DFT results

Q: What does TASK on r2SCAN geometries give for β-Ga2O3 (C2/m) with S on 2.78% of the O sites (1.6×10²¹ cm⁻³) (periodic array of neutral dopants, site beside 3 Ga (1 of them tetrahedral), at the undoped r2SCAN lattice, no spin-orbit coupling) (remark: not checked against measurements; the valence band edge is ill-defined)?
A: The doping-induced shift of the lowest sublevel of the split valence band edge is -0.154 eV, the spectral weight w of the lowest-lying state split from the VB edge is 54 %, the doping-induced shift of the second-lowest sublevel of the split valence band edge is 0.179 eV, the spectral weight of the second-lowest sublevel of the split valence band edge is 8 %, the shift on doping of the third-lowest level into which the valence band edge splits is 0.517 eV and the spectral weight of the third-lowest level into which the valence band edge splits is 25 %.

Q: What does HSE06 on r2SCAN geometries give for heavily Al-doped 4H-SiC (P6_3mc) with 6.25% substitution on the Si sublattice (3.0×10²¹ cm⁻³) (neutral dopant in a periodic supercell, hexagonal site with 4 C neighbors, undoped r2SCAN lattice parameters, 3m site symmetry, without SOC) (remark: not checked against measurements; another form is close in energy, and other methods may prefer it)?
A: The doping-induced shift of the lowest sublevel of the split valence band edge is -0.357 eV, the spectral weight w of the lowest-lying state split from the VB edge is 22 %, the doping-induced shift of the second-lowest sublevel of the split valence band edge is 0.346 eV and the spectral weight of the second-lowest sublevel of the split valence band edge is 76 %.

Task: estimate the HSE06 on r2SCAN geometries result for tetragonal SnO2 (P42/mnm) with 3.12% of the O atoms replaced by Br (1.7×10²¹ cm⁻³) (periodic array of neutral dopants, at the undoped r2SCAN lattice, site symmetry m, no spin-orbit coupling) (remark: not checked against measurements; another form is close in energy, and other methods may prefer it).
Answer: doping-induced shift of the lowest sublevel of the split valence band edge -0.426 eV, spectral weight w of the lowest-lying state split from the VB edge 14 %, doping-induced shift of the second-lowest sublevel of the split valence band edge 0.017 eV and spectral weight of the second-lowest sublevel of the split valence band edge 75 %

Task: estimate the TASK on r2SCAN+rVV10 geometries result for Ta-substituted 2H-MoS2 (P63/mmc, 12.5% of the Mo sublattice, 2.3×10²¹ dopants/cm³) (bulk layered structure, periodically repeated neutral impurities, r2SCAN+rVV10 lattice of the pure host, spin-orbit coupling not included) (remark: not checked against measurements).
Answer: doping-induced shift of the lowest sublevel of the split valence band edge -0.827 eV, spectral weight w of the lowest-lying state split from the VB edge 8 %, doping-induced shift of the second-lowest sublevel of the split valence band edge 0.253 eV and spectral weight of the second-lowest sublevel of the split valence band edge 89 %

Q: What does TASK on r2SCAN geometries give for 3C-SiC (F-43m) with Bi on 3.7% of the C sites (1.8×10²¹ cm⁻³) (periodic array of neutral dopants, at the undoped r2SCAN lattice, no spin-orbit coupling) (remark: not checked against measurements; the valence band edge is ill-defined)?
A: The doping-induced shift of the lowest sublevel of the split valence band edge is -0.327 eV, the spectral weight w of the lowest-lying state split from the VB edge is 66 %, the doping-induced shift of the second-lowest sublevel of the split valence band edge is 1.065 eV and the spectral weight of the second-lowest sublevel of the split valence band edge is 28 %.

Task: estimate the HSE06 on r2SCAN geometries result for In2O3:Zr (Ia-3, 6.25% of In sites, [Zr] = 1.9×10²¹ cm⁻³) (dopants: neutral and periodic, site neighbors: 6 O, lattice: undoped r2SCAN, site symmetry: 2, SOC: off) (remark: not checked against measurements; another form is close in energy, and other methods may prefer it).
Answer: doping-induced shift of the lowest sublevel of the split valence band edge -0.163 eV, spectral weight w of the lowest-lying state split from the VB edge 35 %, doping-induced shift of the second-lowest sublevel of the split valence band edge -0.067 eV and spectral weight of the second-lowest sublevel of the split valence band edge 54 %

Q: What does LAK on r2SCAN geometries give for 3C-SiC (F-43m) with N on 0.926% of the Si sites (4.5×10²⁰ cm⁻³) (periodic array of neutral dopants, at the undoped r2SCAN lattice, site symmetry 3m, no spin-orbit coupling) (remark: not checked against measurements)?
A: The energy shift on doping of the lowest component of the split valence band maximum in the minority-spin channel is -0.127 eV, the spectral weight of the lowest minority-spin level formed by the splitting of the top of the valence band is 21 %, the shift of the second-lowest minority-spin VBM-derived level upon doping is -0.001 eV, the minority-spin spectral weight of the second-lowest VBM sublevel is 66 %, the shift on doping of the third-lowest level into which the valence band edge splits (minority spin) is 0.493 eV and the spectral weight of the third-lowest level into which the valence band edge splits (minority spin) is 11 %.

Q: What does HSE06 on r2SCAN+rVV10 geometries give for 2H-MoSe2 (P63/mmc) with P on 6.25% of the Se sites (2.0×10²¹ cm⁻³) (bulk layered crystal, periodic array of neutral dopants, at the undoped r2SCAN+rVV10 lattice, no spin-orbit coupling) (remark: not checked against measurements; its carriers are neither clearly free nor bound; the valence band edge is ill-defined)?
A: The doping-induced shift of the lowest sublevel of the split valence band edge is -0.511 eV, the spectral weight w of the lowest-lying state split from the VB edge is 31 %, the doping-induced shift of the second-lowest sublevel of the split valence band edge is 0.572 eV and the spectral weight of the second-lowest sublevel of the split valence band edge is 66 %.